Computed values

Calculations on an O atom (in N2O; bonded to N, and to Si of the surface) of reacted N2O (turned into CH3N2O (with CH3 from the slab, on Si)) on α-cristobalite SiO2(101) with 4.9 Si-CH3 per nm² (coverage 0.61 per nm²) with HSE06 ΔSCF on r2SCAN+rVV10 geometries (remark: its lab check passed, but had no case like this; other products may be lower) yield an O 1s binding energy (referenced to the vacuum level of the adsorbate-free surface, calibrated to one measured line) of 536.94 eV and an O 1s binding energy shift relative to the substrate peak of 0.19 eV.